DFT results

Task: estimate the PBEsol result for SrAg2As2 [I4/mmm] (remark: doubtful: it includes the strain energy of another functional's geometry).
Answer: ΔH_f -0.5 eV per atom

Q: What does PBEsol give for Li2Co3VO8 [R-3m, No. 166]?
A: The ΔH_f is -1.7 eV per atom.

Q: What does PET-OMat-S (machine-learned potential) give for MgZn2S3 [Cc]?
A: The ΔH_f is -1.0 eV per atom.

Q: What does PET-OMAD-S (machine-learned potential) give for InGaPSb [Ima2, No. 46]?
A: The ΔH_f is -0.1 eV per atom.

Task: estimate the PET-MAD-S 1.6 (machine-learned potential) result for ordered SnS0.2Te0.8 [I4/mmm, No. 139].
Answer: ΔH_f -0.3 eV per atom

Q: What does r²SCAN give for La2NiSiS6 [P4/mmm]?
A: The ΔH_f is -1.3 eV per atom.

Q: What does vdW-DF-C09 give for PtSeTe [P3m1, No. 156] (remark: doubtful: it includes the strain energy of another functional's geometry)?
A: The ΔH_f is -0.3 eV per atom.

Q: What does SCAN give for Li2NbBiO6 [R3, No. 146] (R3 ordered phase, 54% dissimilar pairs) (remark: doubtful: it includes the strain energy of another functional's geometry)?
A: The ΔH_f is -1.9 eV per atom.